## Al₃Cr₄Sc₂C₃(201̄) surface in C2/c, C termination above Cr, Cr, C and Sc and, on the other side, Cr termination above Cr, C and Sc
r²SCAN results
mean surface energy: 2.36 J/m²
mean tensile surface stress averaged over directions: 0.7 N/m

## Ni₄Ca₃Si₄(211) surface in I4̄3m, Si termination above 2 Si and, on the other side, CaNiSi termination above 2 Ni
r²SCAN results
mean surface energy: 1.46 J/m²
mean tensile surface stress averaged over directions: 0.9 N/m

## Pt₈Mn(100) surface in I4/mmm, a half layer of Pt termination above 3 Pt and, on the other side, a half layer of Pt termination above MnPt₂
r²SCAN results
mean surface energy: 2.04 J/m²
mean tensile surface stress averaged over directions: 2.9 N/m

## C15 Laves phase V₂Ta(100) surface, Ta termination above 2 V and, on the other side, 2 V termination above Ta
r²SCAN results
mean surface energy: 3.02 J/m²
mean tensile surface stress averaged over directions: 2.3 N/m

## Ni₄ZrSc₅(100) surface in P4/mmm, Ni (out of ZrNi₄) termination above 5 Sc and, on the other side, ZrNi₃ (out of ZrNi₄) termination above 5 Sc
r²SCAN results
mean surface energy: 1.84 J/m²
mean tensile surface stress averaged over directions: 0.7 N/m

## Sc₄SrO₆(001) surface in Cmcm, SrO termination above O and, on the other side, O termination above Sc
r²SCAN results
mean surface energy: 1.26 J/m²
mean tensile surface stress averaged over directions: 0.2 N/m

## Fe3Ni in R-3m, (11-20) surface, ending in 2 Fe over FeNi and, on the other side, ending in FeNi over 2 Fe
r²SCAN results
mean surface energy: 2.47 J/m²
mean tensile surface stress averaged over directions: 1.6 N/m

## GaNbTaC(0001) surface in P6₃mc, Ga termination above Nb and, on the other side, Ta termination above C
r²SCAN results
mean surface energy: 2.40 J/m²
mean tensile surface stress averaged over directions: 1.3 N/m

## Al₂Cu₂TeSe₃(201̄) surface in C2, Cu termination above Se and, on the other side, Se termination above Al
r²SCAN results
mean surface energy: 0.43 J/m²
mean tensile surface stress averaged over directions: -0.1 N/m

## quadruple perovskite V₄Cu₃AgO₁₂(110) surface, 2 O termination above O and, on the other side, 2 O termination above Cu₂V₂O₂
r²SCAN results
mean surface energy: 0.78 J/m²
mean tensile surface stress averaged over directions: 0.3 N/m

## BeCd₄Se₅(132) surface in I4̄, Se termination above Cd₄BeSe₃
r2SCAN+rVV10 results
mean surface energy: 0.50 J/m²
mean tensile surface stress averaged over directions: 0.3 N/m

## AlBa₃O(100) surface in Pm3̄m, BaAl termination above Ba₂O and, on the other side, Ba₂O termination above BaAl
r2SCAN+rVV10 results
mean surface energy: 0.56 J/m²
mean tensile surface stress averaged over directions: 0.7 N/m

## NiCrAs₂(010) surface in Pnnm, 2 As termination above Ni and, on the other side, 2 As termination above Cr₂Ni₂, 2 As, 2 As and Cr₂Ni
r²SCAN results
mean surface energy: 0.89 J/m²
mean tensile surface stress averaged over directions: 0.2 N/m

## Ca2MnAl2Si3O12(OH) in P21/m, (001) surface, ending in Ca (out of CaO) over 2 O, 2 O (out of O2H), SiO, Si, Mn, O, CaO, O, O, Si, 2 O, 2 Al, 2 O, Si, O, O, CaO, O, Mn, Si, SiO, O2H, 2 O, O, CaO and 2 Al and, on the other side, ending in H (out of O2H) over O, O (out of CaO) and 2 Al
r2SCAN+U results
mean surface energy: 1.38 J/m²
filled surface states above valence top: 0.20 eV
mean tensile surface stress averaged over directions: 0.1 N/m

## Sr3Cu2O5 in Immm, (112) surface, ending in O over Cu and, on the other side, ending in SrO over SrO
r²SCAN results
mean surface energy: 1.15 J/m²
filled surface states above valence top: 0.21 eV
empty surface states below conduction bottom: 0.27 eV
mean tensile surface stress averaged over directions: 0.4 N/m

## Mn₃O₁₃P₃(101̄) surface in P2₁/m, 2 O termination above Mn, a half layer of O and P and, on the other side, a half layer of O termination above P
r²SCAN results
remark: The work function lies outside the usual range, so it may be wrong
mean surface energy: 0.92 J/m²
mean tensile surface stress averaged over directions: 1.4 N/m

## Al₇Au₃Ca(112̄3) surface in R3̄c, Al termination above Ca and, on the other side, Al termination above 2 Al
r²SCAN results
mean surface energy: 1.22 J/m²
mean tensile surface stress averaged over directions: 0.8 N/m

## AgBiO3 in R-3, (10-11) surface, ending in half a plane of Ag over O
r²SCAN results
mean surface energy: 0.70 J/m²
mean tensile surface stress averaged over directions: 0.8 N/m

## GaAu₂Mg(0001) surface in P6₃/mmc, Mg termination above Au and, on the other side, Au termination above Ga
r²SCAN results
mean surface energy: 1.02 J/m²
mean tensile surface stress averaged over directions: 0.3 N/m

## TaW3 in Immm, (011) surface, ending in W over W and Ta and, on the other side, ending in W over Ta
r²SCAN results
mean surface energy: 3.97 J/m²
mean tensile surface stress averaged over directions: 2.8 N/m

## Mn2Ge in P63/mmc, (10-10) surface, ending in half a plane of MnGe over 2 Mn and, on the other side, ending in half a plane of MnGe over MnGe and 2 Mn
r²SCAN results
mean surface energy: 1.21 J/m²
mean tensile surface stress averaged over directions: 1.5 N/m

## Mn₅GeB₂(110) surface in I4/mcm, 2 Mn termination above Mn₂Ge₂ and, on the other side, B termination above Mn₄B₂
r²SCAN results
mean surface energy: 2.00 J/m²
mean tensile surface stress averaged over directions: 0.5 N/m

## AuCu₄Y(100) surface in F4̄3m, a half layer of Cu termination above Au and, on the other side, a half layer of Cu termination above Y
r²SCAN results
mean surface energy: 1.56 J/m²
mean tensile surface stress averaged over directions: 1.2 N/m

## Co₆MgP₄(0001) surface in P6̄m2, MgCo₃P termination above Co₃P₃ and, on the other side, Co₃P₃ termination above MgCo₃P
r²SCAN results
mean surface energy: 2.20 J/m²
mean tensile surface stress averaged over directions: 0.8 N/m

## ordered In₀.₇₅Al₀.₂₅Sb(210) surface in P4̄3m, a half layer of Sb termination above Sb and 2 In and, on the other side, a half layer of Sb termination above InAl
r2SCAN+rVV10 results
mean surface energy: 0.78 J/m²
mean tensile surface stress averaged over directions: 1.0 N/m

## BaO3 in Aea2, (011) surface, ending in half a plane of O over 2 O and, on the other side, ending in half a plane of O over Ba
r²SCAN results
mean surface energy: 0.66 J/m²
mean tensile surface stress averaged over directions: 0.1 N/m

## Al₄MnZnSe₈(100) surface in P4̄, Se termination above Se (out of 3 Se) and ZnAl₂ and, on the other side, 2 Se (out of 3 Se) termination above MnAl₂
r2SCAN+rVV10 results
mean surface energy: 0.72 J/m²
filled surface states above valence top: 0.90 eV
mean tensile surface stress averaged over directions: 0.1 N/m

## Al₂₀Cr₂U(111) surface in Fd3̄m, U termination above 3 Al and, on the other side, 3 Al termination above 3 Al and 6 Al
r²SCAN results
mean surface energy: 1.16 J/m²
mean tensile surface stress averaged over directions: 2.0 N/m

## MnSn4Te5 in I4, (110) surface, ending in Sn over Te
r2SCAN+rVV10 results
mean surface energy: 0.39 J/m²
mean tensile surface stress averaged over directions: -0.2 N/m

## ordered NbW₀.₂₅Mo₀.₇₅(100) surface in P4/mmm, WMo₃ termination above 4 Nb and, on the other side, 4 Nb termination above WMo₃
r²SCAN results
mean surface energy: 3.39 J/m²
mean tensile surface stress averaged over directions: 2.4 N/m

## Mo2NiB2 in Immm, (001) surface, ending in half a plane of Mo over Mo and, on the other side, ending in half a plane of Mo over NiB2
r²SCAN results
mean surface energy: 3.83 J/m²
mean tensile surface stress averaged over directions: 2.4 N/m

## PdFeTeO₆(101) surface in P4₂nm, O termination above Pd and, on the other side, FeO termination above O
r²SCAN results
mean surface energy: 1.13 J/m²
mean tensile surface stress averaged over directions: -0.6 N/m